Sc$_{3}$Cu$_{4}$Ge$_{4}$ in No. 12, Zr-for-Sc substitution (6-fold site), 1 out of 9
functional: HSE
near-Fermi-level density of states (DOS, window half-width ≈ 0.4 eV): 0.175 states/eV per atom

NbSiSe in No. 129, neutral Nb-site vacancy, supercell size: 48 atoms, reference: pure elements
functional: HSE06+D3(BJ)
remark: doubtful: it includes the strain energy of another functional's geometry
energy of formation: 3.1 eV

MgLa2Co2 in P4/mbm, (100) surface, 10.9 Å film
functional: HSEsol+SOC
remark: doubtful: it includes the strain energy of another functional's geometry
surface energy per unit area: 0.7 J m⁻²

Ni$_{8}$SnAs$_{2}$(001) in No. 2, 12.0 Å thick
functional: r²SCAN
surface energy per unit area: 1.6 J m⁻²

K$_{5}$AuO$_{2}$Te in No. 123, neutral Te-on-Au antisite defect, 36 atoms/cell
functional: r²SCAN+D3(BJ)
net magnetic moment of the simulation cell (spin only): 1 Bohr magnetons
largest single-site spin moment (m$_{max}$): 0.242 Bohr magnetons

PbFCl-type gadolinium oxychloride
functional: r²SCAN
largest single-site spin moment (m$_{max}$): 6.921 Bohr magnetons

InGa4Sb5 in Imm2
functional: MGGAC
remark: doubtful
electron effective mass m*: 0.17 m₀

BaSrLaFeO6 in F-43m
functional: HSE
remark: not the ground state; doubtful: two programs disagree under PBEsol
computed VBM–CBM gap: 2.1 eV

Sn$_{2}$Si$_{5}$CGe$_{6}$ in No. 1
functional: TASK
computed largest spacing between adjacent energy levels near the Fermi level: 0.940 eV
computed energy separation between the highest filled and lowest empty states: 0.940 eV

SbGaS$_{2}$Te(010) in No. 9, 13.9 Å thick
functional: GGA-PBEsol
E$_{vac}$ − E$_{CBM}$: 4.2 eV

Ni$_{3}$Au$_{2}$In$_{2}$(0001) in No. 166, 20.0 Å thick
functional: r²SCAN+rVV10
surface energy per unit area: 1.5 J m⁻²

CsCaN3O6 in R3
functional: HSE
computed largest spacing between adjacent energy levels near the Fermi level: 4.673 eV
computed energy separation between the highest filled and lowest empty states: 4.673 eV